Computed values

According to PBEsol ΔSCF on r²SCAN+rVV10 geometries, a surface Ti atom (bonded to H and 5 N; 0.1 Å above the adsorbate-free surface's top heavy atom) beside reacted HF (split into F (on Ti) and H (on Ti)) on clean TiN(100) (coverage 0.86 per nm²) (remark: its lab check passed, but had no case like this; other products may be lower) has a core-level Ti 2p3/2 binding-energy shift (relative to the substrate's own line) of 0.14 eV.
At the r²SCAN ΔSCF on r²SCAN+rVV10 geometries level, a surface Ti atom (bonded to 6 Si, and to 2 F of the adsorbate; level with the adsorbate-free surface's top heavy atom) beside intact adsorbed MoF6 on bare C54-TiSi2(001) (coverage 0.64 per nm²) (remark: its lab check passed, but had no case like this; the thin slab distorts; the surface is metastable, as it has a lower form; partly dissociated, with a bond stretched by over 18%; at best metastable, as a reacted form is lower; a bond of the surface opens) shows a core-level Ti 2p3/2 binding-energy shift (relative to the substrate's own line) of 0.99 eV, an initial-state part of the Ti 2p3/2 shift (relative to the substrate's own line) of 1.37 eV and a final-state (screening) part of the Ti 2p3/2 shift (relative to the substrate's own line) of -0.38 eV.